Al(CH3CH(CH2)CH3)(iPr-amd) adsorbed on Al/Cu-terminated θ-CuAl2(101), iPr-amd: N,N'-diisopropylacetamidinate | rev-vdW-DF2 | shortest Al–Cu bond length between adsorbate and surface: 2.39 Å | nearest-neighbour distance from adsorbate Al to surface Al: 2.95 Å | shortest N–Al bond length between adsorbate and surface: 2.09 Å | max. Al-C bond length (adsorbate): 2.46 Å | d_max(C-C) within the adsorbate: 1.54 Å | max. Al-N bond length (adsorbate): 2.08 Å